Computed values

[HSE06] In1 O1 Sc1 (R-3m, No. 166), (10-11) slab, 8.9 Å thick layer: density of states N(E) averaged over approximately EF ± 0.2 eV = 0.289 states/eV per atom